compound	space group	case	method	calculated band gap [eV]	experimental value
ordered Ga0.6Al0.4Sb	R3m	(11-20) facet, 8.7 Å thin film	DFT (PBE)	0.6	Ga0.6Al0.4Sb (alloy, F-43m): band gap = 1.16 eV (300 K, cast ingot, p-type 8.6e17 to 2.8e18 cm-3, optical)
Al2InGaO6	R3	-	DFT (PBE)	3.2	-